Calculated properties

Q: What does G0W0@ωB97X-D3(BJ)//ωB97X-D3(BJ) give for gaseous FeBr(CO)3 (name: bromotricarbonyliron) (remark: not checked against measurements; a ground state's spin is unsure)?
A: The binding energy of occupied level 19 (counted from the highest, with levels of like energy grouped) is 20.0 eV, the binding energy of occupied level 20 (counted from the highest, with levels of like energy grouped) is 22.8 eV and the binding energy of occupied level 21 (counted from the highest, with levels of like energy grouped) is 35.8 eV.

Task: estimate the G0W0@ωB97X-D3(BJ)//ωB97X-D3(BJ) result for gaseous AsOCl2 (name: dichlorooxoarsenic) (remark: not checked against measurements).
Answer: binding energy of occupied level 19 (counted from the highest, with levels of like energy grouped) 25.8 eV, binding energy of occupied level 20 (counted from the highest, with levels of like energy grouped) 26.6 eV, binding energy of occupied level 21 (counted from the highest, with levels of like energy grouped) 29.8 eV and binding energy of occupied level 22 (counted from the highest, with levels of like energy grouped) 30.8 eV

Q: What does G0W0@ωB97X-D3(BJ)//ωB97X-D3(BJ) give for gaseous Pt(CO)2(py) (name: dicarbonyl(pyridine)platinum) (remark: not checked against measurements)?
A: The binding energy of occupied level 19 (counted from the highest, with levels of like energy grouped) is 18.5 eV, the binding energy of occupied level 20 (counted from the highest, with levels of like energy grouped) is 18.5 eV, the binding energy of occupied level 21 (counted from the highest, with levels of like energy grouped) is 21.3 eV, the binding energy of occupied level 22 (counted from the highest, with levels of like energy grouped) is 25.0 eV, the binding energy of occupied level 23 (counted from the highest, with levels of like energy grouped) is 26.0 eV and the binding energy of occupied level 24 (counted from the highest, with levels of like energy grouped) is 29.9 eV.

Task: estimate the G0W0@ωB97X-D3(BJ)//ωB97X-D3(BJ) result for gaseous Si(OtBu)3 (name: tris(tert-butoxo)silicon) (remark: not checked against measurements).
Answer: binding energy of occupied level 19 (counted from the highest, with levels of like energy grouped) 18.6 eV, binding energy of occupied level 20 (counted from the highest, with levels of like energy grouped) 19.6 eV, binding energy of occupied level 21 (counted from the highest, with levels of like energy grouped) 22.4 eV, binding energy of occupied level 22 (counted from the highest, with levels of like energy grouped) 25.0 eV, binding energy of occupied level 23 (counted from the highest, with levels of like energy grouped) 30.3 eV and binding energy of occupied level 24 (counted from the highest, with levels of like energy grouped) 31.0 eV

Q: What does G0W0@ωB97X-D3(BJ)//ωB97X-D3(BJ) give for gaseous WHEt5 (name: pentaethylhydridotungsten) (remark: not checked against measurements)?
A: The binding energy of occupied level 19 (counted from the highest, with levels of like energy grouped) is 23.5 eV and the binding energy of occupied level 20 (counted from the highest, with levels of like energy grouped) is 24.2 eV.

Task: estimate the G0W0@ωB97X-D3(BJ)//ωB97X-D3(BJ) result for gaseous Rh(O2CH)2 (name: bis(formato)rhodium) (remark: not checked against measurements).
Answer: binding energy of occupied level 19 (counted from the highest, with levels of like energy grouped) 30.9 eV and binding energy of occupied level 20 (counted from the highest, with levels of like energy grouped) 34.1 eV

Q: What does G0W0@ωB97X-D3(BJ)//ωB97X-D3(BJ) give for gaseous Co(EtCp)F (name: (ethylcyclopentadienyl)fluorocobalt) (remark: not checked against measurements)?
A: The binding energy of occupied level 19 (counted from the highest, with levels of like energy grouped) is 13.5 eV, the binding energy of occupied level 20 (counted from the highest, with levels of like energy grouped) is 13.5 eV, the binding energy of occupied level 21 (counted from the highest, with levels of like energy grouped) is 13.6 eV, the binding energy of occupied level 22 (counted from the highest, with levels of like energy grouped) is 13.8 eV, the binding energy of occupied level 23 (counted from the highest, with levels of like energy grouped) is 14.1 eV and the binding energy of occupied level 24 (counted from the highest, with levels of like energy grouped) is 14.2 eV.

Task: estimate the G0W0@ωB97X-D3(BJ)//ωB97X-D3(BJ) result for gaseous Ir(MeCp)(cod) (name: (1,5-cyclooctadiene)(methylcyclopentadienyl)iridium) (remark: not checked against measurements).
Answer: binding energy of occupied level 19 (counted from the highest, with levels of like energy grouped) 15.0 eV, binding energy of occupied level 20 (counted from the highest, with levels of like energy grouped) 16.1 eV, binding energy of occupied level 21 (counted from the highest, with levels of like energy grouped) 16.7 eV, binding energy of occupied level 22 (counted from the highest, with levels of like energy grouped) 16.9 eV, binding energy of occupied level 23 (counted from the highest, with levels of like energy grouped) 17.7 eV and binding energy of occupied level 24 (counted from the highest, with levels of like energy grouped) 17.8 eV

Task: estimate the G0W0@ωB97X-D3(BJ)//ωB97X-D3(BJ) result for gaseous Ru(CO)2(tBu-dad) (name: dicarbonyl(1,4-di-tert-butyl-1,4-diazabutadiene)ruthenium) (remark: not checked against measurements; a ground state's spin is unsure).
Answer: binding energy of occupied level 19 (counted from the highest, with levels of like energy grouped) 14.6 eV, binding energy of occupied level 20 (counted from the highest, with levels of like energy grouped) 14.6 eV, binding energy of occupied level 21 (counted from the highest, with levels of like energy grouped) 14.9 eV, binding energy of occupied level 22 (counted from the highest, with levels of like energy grouped) 15.1 eV, binding energy of occupied level 23 (counted from the highest, with levels of like energy grouped) 15.4 eV and binding energy of occupied level 24 (counted from the highest, with levels of like energy grouped) 15.7 eV

Task: estimate the G0W0@ωB97X-D3(BJ)//ωB97X-D3(BJ) result for gaseous Ni(vtms)(CO)2 (name: dicarbonyl(vinyltrimethylsilane)nickel) (remark: not checked against measurements).
Answer: binding energy of occupied level 19 (counted from the highest, with levels of like energy grouped) 22.8 eV, binding energy of occupied level 20 (counted from the highest, with levels of like energy grouped) 24.0 eV and binding energy of occupied level 21 (counted from the highest, with levels of like energy grouped) 34.8 eV

Task: estimate the G0W0@ωB97X-D3(BJ)//ωB97X-D3(BJ) result for gaseous Mo(NtBu)(NH2)2 (name: diamido(tert-butylimido)molybdenum) (remark: not checked against measurements; a ground state's spin is unsure).
Answer: binding energy of occupied level 19 (counted from the highest, with levels of like energy grouped) 26.6 eV

Task: estimate the G0W0@ωB97X-D3(BJ)//ωB97X-D3(BJ) result for gaseous Ru(allyl)Cl(CO) (name: (allyl)(carbonyl)chlororuthenium) (remark: not checked against measurements).
Answer: binding energy of occupied level 19 (counted from the highest, with levels of like energy grouped) 23.5 eV, binding energy of occupied level 20 (counted from the highest, with levels of like energy grouped) 26.2 eV and binding energy of occupied level 21 (counted from the highest, with levels of like energy grouped) 34.5 eV

Q: What does G0W0@ωB97X-D3(BJ)//ωB97X-D3(BJ) give for gaseous Ir(chd) (name: (1,3-cyclohexadiene)iridium) (remark: not checked against measurements)?
A: The binding energy of occupied level 19 (counted from the highest, with levels of like energy grouped) is 19.9 eV, the binding energy of occupied level 20 (counted from the highest, with levels of like energy grouped) is 23.4 eV, the binding energy of occupied level 21 (counted from the highest, with levels of like energy grouped) is 24.0 eV and the binding energy of occupied level 22 (counted from the highest, with levels of like energy grouped) is 26.5 eV.

Q: What does G0W0@ωB97X-D3(BJ)//ωB97X-D3(BJ) give for gaseous Rh(Me-amd)(CO) (name: carbonyl(N,N'-dimethylacetamidinato)rhodium) (remark: not checked against measurements)?
A: The binding energy of occupied level 19 (counted from the highest, with levels of like energy grouped) is 23.1 eV, the binding energy of occupied level 20 (counted from the highest, with levels of like energy grouped) is 23.9 eV, the binding energy of occupied level 21 (counted from the highest, with levels of like energy grouped) is 26.7 eV, the binding energy of occupied level 22 (counted from the highest, with levels of like energy grouped) is 29.3 eV and the binding energy of occupied level 23 (counted from the highest, with levels of like energy grouped) is 33.8 eV.

Q: What does G0W0@ωB97X-D3(BJ)//ωB97X-D3(BJ) give for gaseous Ni(dmap)2 (name: bis(1-dimethylamino-2-propoxo)nickel) (remark: not checked against measurements)?
A: The binding energy of occupied level 19 (counted from the highest, with levels of like energy grouped) is 14.9 eV, the binding energy of occupied level 20 (counted from the highest, with levels of like energy grouped) is 15.3 eV, the binding energy of occupied level 21 (counted from the highest, with levels of like energy grouped) is 15.8 eV, the binding energy of occupied level 22 (counted from the highest, with levels of like energy grouped) is 16.5 eV, the binding energy of occupied level 23 (counted from the highest, with levels of like energy grouped) is 16.7 eV and the binding energy of occupied level 24 (counted from the highest, with levels of like energy grouped) is 18.5 eV.

Q: What does G0W0@ωB97X-D3(BJ)//ωB97X-D3(BJ) give for gaseous Ga(OiPr)2 (name: diisopropoxogallium) (remark: not checked against measurements)?
A: The binding energy of occupied level 19 (counted from the highest, with levels of like energy grouped) is 24.2 eV, the binding energy of occupied level 20 (counted from the highest, with levels of like energy grouped) is 24.4 eV, the binding energy of occupied level 21 (counted from the highest, with levels of like energy grouped) is 26.0 eV, the binding energy of occupied level 22 (counted from the highest, with levels of like energy grouped) is 26.1 eV and the binding energy of occupied level 23 (counted from the highest, with levels of like energy grouped) is 30.1 eV.

Task: estimate the G0W0@ωB97X-D3(BJ)//ωB97X-D3(BJ) result for gaseous Rh(Me-amd)2 (name: bis(N,N'-dimethylacetamidinato)rhodium) (remark: not checked against measurements).
Answer: binding energy of occupied level 19 (counted from the highest, with levels of like energy grouped) 13.3 eV, binding energy of occupied level 20 (counted from the highest, with levels of like energy grouped) 13.8 eV, binding energy of occupied level 21 (counted from the highest, with levels of like energy grouped) 14.1 eV, binding energy of occupied level 22 (counted from the highest, with levels of like energy grouped) 14.4 eV, binding energy of occupied level 23 (counted from the highest, with levels of like energy grouped) 15.3 eV and binding energy of occupied level 24 (counted from the highest, with levels of like energy grouped) 15.8 eV

Q: What does G0W0@ωB97X-D3(BJ)//ωB97X-D3(BJ) give for gaseous FeBr(CO)4 (name: bromotetracarbonyliron) (remark: not checked against measurements)?
A: The binding energy of occupied level 19 (counted from the highest, with levels of like energy grouped) is 17.6 eV, the binding energy of occupied level 20 (counted from the highest, with levels of like energy grouped) is 19.7 eV, the binding energy of occupied level 21 (counted from the highest, with levels of like energy grouped) is 20.2 eV, the binding energy of occupied level 22 (counted from the highest, with levels of like energy grouped) is 22.8 eV and the binding energy of occupied level 23 (counted from the highest, with levels of like energy grouped) is 35.8 eV.

Q: What does G0W0@ωB97X-D3(BJ)//ωB97X-D3(BJ) give for gaseous SiEt(NMe2)2 (name: bis(dimethylamido)(ethyl)silicon) (remark: not checked against measurements)?
A: The binding energy of occupied level 19 (counted from the highest, with levels of like energy grouped) is 17.0 eV, the binding energy of occupied level 20 (counted from the highest, with levels of like energy grouped) is 20.1 eV, the binding energy of occupied level 21 (counted from the highest, with levels of like energy grouped) is 20.8 eV, the binding energy of occupied level 22 (counted from the highest, with levels of like energy grouped) is 22.8 eV, the binding energy of occupied level 23 (counted from the highest, with levels of like energy grouped) is 23.9 eV and the binding energy of occupied level 24 (counted from the highest, with levels of like energy grouped) is 27.4 eV.